{"compound": "amorphous Al2O3 MIM capacitor with Mo(110) electrodes", "system": "model's 2 Mo atoms bonded to nine Mo, one Al and one O in the electrode in a stack", "method": "PBEsol on r²SCAN geometries", "remark": "atoms' shifts narrowly missed their lab check; one small model of the interface; the stack has a lower, rebuilt form", "mean initial-state Mo 3d binding energy shift relative to the electrode-interior average [eV]": 0.11, "minimum initial-state Mo 3d core-level shift relative to the mean line inside the electrode [eV]": 0.05, "upper end of the range of initial-state Mo 3d XPS shifts relative to the mean line within the electrode [eV]": 0.18}